Calculated properties

Calculations on V substituting for Mn in TaMn4Rh (space group F-43m) (1 in 16) with MS2 (remark: doubtful: the average over energy may be far from the value at the Fermi level itself, and can even change the other way) yield a near-Fermi-level density of states (DOS, window half-width ≈ 0.4 eV) of 1.090 states/eV per atom.
With r2SCAN+rVV10, we obtain for Br substituting for Se (site 1 of 2) in Ge3Se2Te (space group P3m1) (1 in 8) a unit cell dimension a of 4.031 Å, a c-axis lattice parameter of 10.60 Å, a doped-site bond distance d_avg, averaged over the 3 nearest neighbours of 2.886 Å and a relative change in mean atomic volume of 1.839 %.
With HSE06 hybrid DFT, we obtain for Fe(Cu) in stannite copper cadmium germanium selenide (1 in 8) a cell spin magnetic moment of 3 μB and a max. atomic spin moment ms of 2.946 μB.
Calculations on Nb substituting for Ta in TaVPd6 (space group P4/mmm) (1 in 4) with DFT (PBEsol) yield a ΔE_sub of 0.3 eV.